DFT results

formula, space group, case, method, remark, substitutional energy [eV]
Ga₂B₅N₆As, #8, "Cd_Ga defect (3-fold site), substitution level 1/6", HSE06, doubtful, 2.89
ScNaP₂S₆, #43, "Bi_S defect (site 2 of 3), substitution level 1/24", SOGGA, doubtful: it includes the strain energy of another functional's geometry, 2.65
BaCu2O2, I41/amd, "Hg substituting for Cu, 1 in 12", AM05, doubtful: it includes the strain energy of another functional's geometry, 0.91
NiMoAs, #189, "Ge_As defect (3-fold site), substitution level 1/9", r2SCAN, -, -0.09
TiSr₃O₅, #140, "Rb_Sr defect (10-fold site), substitution level 1/12", r2SCAN+D3(BJ)-ATM, -, 3.76
Ga5Al2As5Sb2, P1, "Hg substituting for Ga (site 1 of 5), 1 in 10", vdW-DF3-opt1, doubtful: it includes the strain energy of another functional's geometry, 1.24
double perovskite PtZnLa₂O₆, -, "Se_O defect (site 3 of 3), substitution level 1/24", MACE-MPA-0 (machine-learned potential), -, 3.96
Pb₃Sr₅F, #69, "N_F defect, substitution level 1/4", HSE06, -, 6.35
Mg₈Ca, #139, "Cd_Mg defect (next to 1 Ca and 11 Mg), substitution level 1/24", r2SCAN, -, -0.29
SnCdPSb, #24, "vanadium replacing Sn, substitution level 1/8", r2SCAN+rVV10, doubtful: it includes the strain energy of another functional's geometry, 0.47
AgPbAsS3, P21/c, "P substituting for S (3-fold site), 1 in 12", r2SCAN, -, 1.64
CuPd₂Mg₆, #164, "Au_Cu defect, substitution level 1/4", PET-OMat-S (machine-learned potential), -, -1.09